r2SCAN+rVV10 run on LuIr2(110)/AlN(11-20) junction finished: shortest film–substrate distance = 2.15 Å, interface dipole = 0.34 eV